Simulation summary

BaVO2H (space group P4/mmm), cell parameters taken from SrVO2H / r²SCAN / maximum spin magnetic moment on a single atom 1.674 μ_B
KMoBr6 (space group R-3m) / HSE (remark: doubtful: it relaxed to a cell whose proportions differ from the given one's by over 8%) / maximum spin magnetic moment on a single atom 0.907 μ_B